Calculated properties

PBEsol gives Zr2CrZn3 (R-3m) a polycrystalline transverse sound velocity of 2.764 km s⁻¹ and a Debye temperature from elastic wave velocities of 365.0 K.
PET-MAD-S 1.6 (machine-learned potential) gives CsRbSbF5 (No. 38) a polycrystalline transverse sound velocity of 1.418 km s⁻¹ and a Debye temperature from elastic wave velocities of 173.9 K.
PET-MAD-S 1.6 (machine-learned potential) predicts that Ba4As5P7 (No. 1) has a polycrystalline transverse sound velocity of 2.054 km s⁻¹ and a Debye temperature from elastic wave velocities of 227.4 K.
MACE-MPA-0 (machine-learned potential) predicts that BaCaTi2O6 (No. 146) has a polycrystalline transverse sound velocity of 3.415 km s⁻¹ and a Debye temperature from elastic wave velocities of 476.9 K.
PBEsol predicts that Tl2PdCl3Br (No. 38) has a polycrystalline transverse sound velocity of 1.223 km s⁻¹ and a Debye temperature from elastic wave velocities of 130.3 K.
PET-OMat-S (machine-learned potential) predicts that Ru2Rh4In5Ga (No. 107) has a polycrystalline transverse sound velocity of 2.417 km s⁻¹ and a Debye temperature from elastic wave velocities of 316.8 K.
PBEsol gives In2Al5Sb7 (No. 119) a polycrystalline transverse sound velocity of 2.364 km s⁻¹ and a Debye temperature from elastic wave velocities of 250.5 K.
PBEsol predicts that YBiV2O8 (No. 119) has a polycrystalline transverse sound velocity of 2.850 km s⁻¹ and a Debye temperature from elastic wave velocities of 398.7 K.
PET-OMAD-S (machine-learned potential) predicts that Ga5P4Sb (No. 8) has a polycrystalline transverse sound velocity of 2.930 km s⁻¹ and a Debye temperature from elastic wave velocities of 348.9 K.
PBEsol predicts that SrGa2S2Se2 (Cccm) has a polycrystalline transverse sound velocity of 2.266 km s⁻¹ and a Debye temperature from elastic wave velocities of 257.4 K.
PBEsol predicts that Al7P2As2Sb3 (No. 119) has a polycrystalline transverse sound velocity of 3.092 km s⁻¹ and a Debye temperature from elastic wave velocities of 352.3 K.
PBEsol predicts that Ga3AlAsSb3 (No. 25) has a polycrystalline transverse sound velocity of 2.527 km s⁻¹ and a Debye temperature from elastic wave velocities of 278.4 K.
PBEsol predicts that In3Al4P3As4 (No. 160) has a polycrystalline transverse sound velocity of 2.904 km s⁻¹ and a Debye temperature from elastic wave velocities of 334.6 K.
PBEsol gives Be2Zn2STe3 (Pmm2) a polycrystalline transverse sound velocity of 2.517 km s⁻¹ and a Debye temperature from elastic wave velocities of 294.9 K.
MACE-MPA-0 (machine-learned potential) gives MnReIr10 (No. 12) a polycrystalline transverse sound velocity of 3.207 km s⁻¹ and a Debye temperature from elastic wave velocities of 436.3 K.
r2SCAN predicts that BaSrPtI (No. 11) has a polycrystalline transverse sound velocity of 1.395 km s⁻¹ and a Debye temperature from elastic wave velocities of 141.5 K.
PBEsol predicts that Rh2Au3 (No. 139) has a polycrystalline transverse sound velocity of 1.769 km s⁻¹ and a Debye temperature from elastic wave velocities of 238.0 K.
LDA gives GaB3As2PSb (No. 8) a polycrystalline transverse sound velocity of 4.060 km s⁻¹ and a Debye temperature from elastic wave velocities of 531.2 K.
PBEsol gives ScPO4 (No. 13) a polycrystalline transverse sound velocity of 4.480 km s⁻¹ and a Debye temperature from elastic wave velocities of 711.0 K.
PBEsol gives Sr2SnSiO6 (No. 4) a polycrystalline transverse sound velocity of 2.730 km s⁻¹ and a Debye temperature from elastic wave velocities of 365.9 K.
PBEsol predicts that Cs2NaInI4 (No. 10) has a polycrystalline transverse sound velocity of 1.152 km s⁻¹ and a Debye temperature from elastic wave velocities of 107.7 K.
PET-OMAD-S (machine-learned potential) gives Ca6Mg3AgAu2 (No. 65) a polycrystalline transverse sound velocity of 2.010 km s⁻¹ and a Debye temperature from elastic wave velocities of 224.2 K.
PET-MAD-S 1.6 (machine-learned potential) predicts that MgZn5S2Se2Te2 (No. 1) has a polycrystalline transverse sound velocity of 2.343 km s⁻¹ and a Debye temperature from elastic wave velocities of 270.1 K.
PBEsol gives YSc2In3Se6 (No. 12) (remark: doubtful: it relaxed to a cell whose proportions differ from the given one's by over 8%) a polycrystalline transverse sound velocity of 2.221 km s⁻¹ and a Debye temperature from elastic wave velocities of 250.5 K.
PBEsol gives Mo6SnPt (No. 200) a polycrystalline transverse sound velocity of 3.080 km s⁻¹ and a Debye temperature from elastic wave velocities of 409.7 K.
PBEsol predicts that SrGa2O4 (No. 62) has a polycrystalline transverse sound velocity of 3.663 km s⁻¹ and a Debye temperature from elastic wave velocities of 547.3 K.
MACE-MPA-0 (machine-learned potential) gives Cr2Ir5Au (No. 139) a polycrystalline transverse sound velocity of 3.041 km s⁻¹ and a Debye temperature from elastic wave velocities of 413.2 K.
PET-OMAD-S (machine-learned potential) gives MgCdGe2P4 (No. 82) a polycrystalline transverse sound velocity of 2.863 km s⁻¹ and a Debye temperature from elastic wave velocities of 339.9 K.
PBEsol predicts that MoCo4Al3 (No. 123) has a polycrystalline transverse sound velocity of 3.780 km s⁻¹ and a Debye temperature from elastic wave velocities of 549.8 K.
PET-MAD-S 1.6 (machine-learned potential) predicts that C4Nb7Mo (No. 156) has a polycrystalline transverse sound velocity of 2.981 km s⁻¹ and a Debye temperature from elastic wave velocities of 414.5 K.
PET-OMat-S (machine-learned potential) gives CrCo3Ni (No. 8) a polycrystalline transverse sound velocity of 3.538 km s⁻¹ and a Debye temperature from elastic wave velocities of 526.1 K.
HISS predicts that Ba2Al3GaTe8 (No. 111) has a polycrystalline transverse sound velocity of 1.733 km s⁻¹ and a Debye temperature from elastic wave velocities of 174.4 K.